Simulation summary

- LiTaTeO<sub>6</sub> [P-42<sub>1</sub>m]: r²SCAN volume 11 A^3/atom
- IrSeBr [Pnma]: HSE calculated energy gap 1.2 eV
- NiAs2O6 [P-31m]: r²SCAN+rVV10 mass density 5.85 g/cc, signed distance to the hull of all other phases (positive above) -82 meV atom⁻¹, cohesive energy E<sub>c</sub> 4.50 eV atom⁻¹
- Fe<sub>4</sub>Mo<sub>2</sub>O<sub>13</sub> [P312]: r²SCAN volume 13 A^3/atom
- BiSbAs<sub>2</sub> [R3m]: r²SCAN formation energy 0.0 eV atom⁻¹
- CsNiFeF<sub>6</sub> [P-4m2]: r²SCAN+U mass density 4.27 g/cc, signed distance to the hull of all other phases (positive above) 21 meV atom⁻¹
- Li<sub>5</sub>AlSi<sub>2</sub> [P-6m2]: GGA-PBE mass density 1.48 g/cc, signed distance to the hull of all other phases (positive above) 96 meV atom⁻¹, cohesive energy E<sub>c</sub> 2.75 eV atom⁻¹, total density of states (TDOS) at E<sub>F</sub> 0.31 per eV per atom
- Zn<sub>3</sub>MnSe<sub>4</sub> [P-43m]: r²SCAN+rVV10 largest atomic magnetic moment 4.26 μ_B, μ_0M_s 0.00 T, lowest energy among non-FM spin configurations, referenced to FM -11 meV per magnetic atom